At the GGA-PBEsol level, Cu₃NaO₂ (R-3m) shows a lowest zone-center optical phonon frequency (negative if imaginary) of 66.65 cm^-1.